With DFT-PBE, we obtain for Ti substituting for Sb in TaSbO5 [Pm] (1 in 4) (remark: doubtful) a net magnetic moment of the simulation cell (spin only) of 0.401 μB and a max. atomic spin moment ms of 0.056 μB.